Computed values

hexagonal close-packed nickel, sheared by +3% between the [1-100] and [11-20] axes by CHGNet 0.3.0 (machine-learned potential) => total energy per atom referenced to zero strain 2.316 meV per atom, shear stress τ 2.252 GPa
MgHgZnSe3 (space group P3m1), -1% biaxial strain in the (11-20) plane by Hartree-Fock => total energy per atom referenced to zero strain 1.734 meV per atom, average in-plane stress (tensile positive) -0.975 GPa
CoPt2Ni (space group P2/m), +1.2% biaxial strain in the (001) plane by EAM (force field) => total energy per atom referenced to zero strain 3.845 meV per atom, average in-plane stress (tensile positive) 3.958 GPa
Al₄NP₂Sb (space group P-4m2), ε_biax = -1.6% in the (110) plane by PBEsol => total energy per atom referenced to zero strain 4.481 meV per atom, average in-plane stress (tensile positive) -2.430 GPa
wurtzite aluminum nitride, uniaxial [0001] strain of +2% by MEAM (force field) => total energy per atom referenced to zero strain 3.214 meV per atom, uniaxial stress σ (positive in tension) 5.027 GPa
Bi₃AsSe₆ (space group R3m), +2% (0001) biaxial strain, out-of-plane dimension fixed by rVV10 => total energy per atom referenced to zero strain 7.453 meV per atom, average in-plane stress (tensile positive) 2.013 GPa
ordered BaZr₀.₅Ti₀.₅O₃ (space group Fm-3m), uniaxial [111] strain of -1.5% by TM => total energy per atom referenced to zero strain 2.669 meV per atom, uniaxial stress σ (positive in tension) -3.900 GPa
ordered Ge₀.₃Si₀.₇ (space group R3m), ε_biax = -0.75% in the (0001) plane by AM05 => total energy per atom referenced to zero strain 1.536 meV per atom, average in-plane stress (tensile positive) -1.565 GPa
HfPtS₄ (space group P-3m1), ε_biax = -2% in the (0001) plane by r2SCAN+D3(BJ) => total energy per atom referenced to zero strain 10.93 meV per atom, average in-plane stress (tensile positive) -4.351 GPa
Al3NP2 (space group P-4m2), +3% uniaxial strain along [001], other dimensions held by PET-MAD-S 1.6 (machine-learned potential) => total energy per atom referenced to zero strain 7.320 meV per atom, uniaxial stress σ (positive in tension) 4.702 GPa
ordered MgAs₀.₅P₃.₅ (space group P1), ε_biax = +1% in the (001) plane by r2SCAN => total energy per atom referenced to zero strain 1.455 meV per atom, average in-plane stress (tensile positive) 1.141 GPa
rock salt gallium nitride (space group Fm-3m), uniaxial [001] strain of +1% by rSCAN => total energy per atom referenced to zero strain 0.881 meV per atom, uniaxial stress σ (positive in tension) 3.114 GPa
ordered AlP₀.₅As₀.₅ (space group P3m1), uniaxial [0001] strain of +3% by GFN1-xTB (tight binding) => total energy per atom referenced to zero strain 7.133 meV per atom, uniaxial stress σ (positive in tension) 3.529 GPa
Cd3ZnTe4 (space group Amm2), +3% uniaxial strain along [100] by r2SCAN+rVV10+SOC => total energy per atom referenced to zero strain 3.745 meV per atom, uniaxial stress σ (positive in tension) 1.207 GPa
MgZnS2 (space group R3m), -4.5% biaxial strain in the (0001) plane, other dimensions held by PBEsol+D3(BJ) => total energy per atom referenced to zero strain 45.08 meV per atom, average in-plane stress (tensile positive) -8.532 GPa
ordered CdS₀.₅Se₀.₅ (space group R3m), ε_biax = -3% in the (0001) plane by MS1 => total energy per atom referenced to zero strain 15.29 meV per atom, average in-plane stress (tensile positive) -2.856 GPa
orthorhombic MgSiN2 (space group Pna21), +1.5% biaxial strain in the (100) plane by LDA => total energy per atom referenced to zero strain 4.855 meV per atom, average in-plane stress (tensile positive) 5.318 GPa
ScZn2SbO6 (space group R3), +1.2% uniaxial strain along [0001] by r2SCAN => total energy per atom referenced to zero strain 1.021 meV per atom, uniaxial stress σ (positive in tension) 2.474 GPa
YSi2 (space group P6/mmm), +1.6% uniaxial strain along [0001] by HSE06 (remark: doubtful) => total energy per atom referenced to zero strain 1.682 meV per atom
FrLiHgS₂ (space group I-4m2), sheared by +2.25% between the [110] and [001] axes by r2SCAN => total energy per atom referenced to zero strain 0.593 meV per atom, shear stress τ 0.318 GPa
digallium pentatelluride (space group I4/m), uniaxial [100] strain of +0.75% by PBEsol => total energy per atom referenced to zero strain 0.135 meV per atom, uniaxial stress σ (positive in tension) 0.338 GPa
Sc₆As₂PSe₃ (space group C2/m), uniaxial [100] strain of -1.2% by PET-OMat-S (machine-learned potential) => total energy per atom referenced to zero strain 1.199 meV per atom, uniaxial stress σ (positive in tension) -1.601 GPa
zinc blende indium nitride, uniaxial [111] strain of -1.2% by LDA => total energy per atom referenced to zero strain 1.487 meV per atom, uniaxial stress σ (positive in tension) -2.491 GPa
post-perovskite MgGeO3 (space group Cmcm), +2% biaxial strain in the (010) plane, other dimensions held by SCAN => total energy per atom referenced to zero strain 10.52 meV per atom, average in-plane stress (tensile positive) 9.583 GPa